Simulation summary

Task: estimate the PBEsol result for O/Rh(110) (single adatom).
Answer: distance to the nearest Rh atom (at the easiest hop's saddle) 1.99 Å, height above the clean surface's outermost atom (at the easiest hop's saddle) 0.71 Å, Bader charge (at the easiest hop's saddle) -0.79 e and magnitude of its Hirshfeld spin moment (at the easiest hop's saddle) 0.00 μB